According to transition-state theory on r2SCAN+rVV10, the reaction O-[C4H12NSi]* + MoO2Cl2 → O-MoOCl2(O[C4H12NSi])* at a full inhibitor layer of bis(dimethylamino)dimethylsilane (bound by SiMe2(NMe2)2 + H* → SiC4H12N* + C2H7N; 0.7 per nm²) on methylated a-SiO₂ representing SiOCH, with surface densities of 2.8 nm⁻² for Si-CH₃ and 1.4 nm⁻² for OH (1.45 nm² cell, gas at 10 Pa) (remark: not checked against measurements; from a constrained structure, not a true saddle; one patch of a glass that a learned potential made; the product can fall back, so it assumes a further step that takes 1 s; the slab may have a lower form; with estimated vibrations) has a log10(net TOF / s⁻¹) at 250 °C, without competing reactions of -11.6, a log10(net TOF / s⁻¹) at 400 °C, without competing reactions of -10.2 and a log10(net TOF / s⁻¹) at 550 °C, without competing reactions of -10.7.